With PET-OMat-S (machine-learned potential), we obtain for SrMg5In6 (Cmmm) (remark: doubtful: it relaxed to a cell whose proportions differ from the given one's by over 8%) a formation energy from the elements of -0.16 eV per atom.
Calculations on YInSe2S (Cm) with r²SCAN+D3(BJ) yield a formation energy from the elements of -1.47 eV per atom.
With DFT (r2SCAN), we obtain for Pd12Al3Cd (Im-3m) a formation energy from the elements of -0.52 eV per atom.
With rev-vdW-DF2, we obtain for a two-dimensional structure of Hf2ZrS3Se3 (P31m) (1 layer thick) (remark: doubtful: it includes the strain energy of another functional's geometry) a formation energy from the elements of -1.51 eV per atom.
With PET-OMat-S (machine-learned potential), we obtain for IrNi6CuAg4 (Imm2) a formation energy from the elements of 0.24 eV per atom.
With hybrid DFT (HSE06), we obtain for Mg2B (P-3m1) a formation energy from the elements of -0.05 eV per atom.
Calculations on Pt6Ni5Al (C2/m) with PET-OMat-S (machine-learned potential) yield a formation energy from the elements of -0.29 eV per atom.
With DFT (r2SCAN), we obtain for Be2SnGeP4 (I-4) a formation energy from the elements of -0.30 eV per atom.
Calculations on TaW6 (I4/mmm) with optB86b-vdW (remark: doubtful: it includes the strain energy of another functional's geometry) yield a formation energy from the elements of -0.06 eV per atom.
With SevenNet-0+D3(BJ) (machine-learned potential), we obtain for HfP2O6F2 (P-3m1) a formation energy from the elements of -2.82 eV per atom.
Calculations on LiInSe2 (R-3m) with DFT (PBEsol) yield a formation energy from the elements of -0.81 eV per atom.
With hybrid DFT (HSE06), we obtain for Ti3MoC4 (R-3m) (remark: doubtful: it includes the strain energy of another functional's geometry) a formation energy from the elements of -0.79 eV per atom.
With rev-vdW-DF2, we obtain for HfTa6Mo2 (C2/m) (remark: doubtful: it includes the strain energy of another functional's geometry) a formation energy from the elements of -0.09 eV per atom.
With PET-OMat-S (machine-learned potential), we obtain for CaPdAuAg (I-4m2) a formation energy from the elements of -0.49 eV per atom.
Calculations on a two-dimensional structure of AuGaBrI3 (P1) (1 layer thick) with DFT (LDA) (remark: doubtful: it includes the strain energy of another functional's geometry) yield a formation energy from the elements of -0.58 eV per atom.
Calculations on YZrBi (P4/nmm) with MACE-MPA-0 (machine-learned potential) yield a formation energy from the elements of -0.59 eV per atom.
With PBEsol+SOC, we obtain for LaScZnIn (P42/mmc) (remark: doubtful: it includes the strain energy of another functional's geometry) a formation energy from the elements of -0.28 eV per atom.
Calculations on LiNbSO (C2/m) with DFT (r2SCAN) yield a formation energy from the elements of -1.92 eV per atom.
With DFT (r2SCAN), we obtain for Hf3Pt2PdZnIn2 (Amm2) a formation energy from the elements of -0.81 eV per atom.
Calculations on V4Mo (R-3m) with PET-MAD-S 1.6 (machine-learned potential) yield a formation energy from the elements of -0.10 eV per atom.
Calculations on Ti2TaSiGe5 (C2) with hybrid DFT (HSE06) yield a formation energy from the elements of -0.42 eV per atom.
With SevenNet-0 (machine-learned potential), we obtain for Li4Ba4BiSb3 (I4mm) a formation energy from the elements of -0.97 eV per atom.
With DFT (r2SCAN), we obtain for TiGe (Cmcm) a formation energy from the elements of -0.63 eV per atom.
With MACE-MPA-0 (machine-learned potential), we obtain for NbAu4 (R-3m) a formation energy from the elements of -0.02 eV per atom.